compound & symmetry & functional & formation energy from the elements [eV/atom] \\
\hline
MgHgZn2O4 & P3m1 & PBEsol & -1.42 \\
RbScTe$_{2}$ & R$\bar{3}$m, no. 166 & PET-OMat-S (machine-learned potential) & -1.24 \\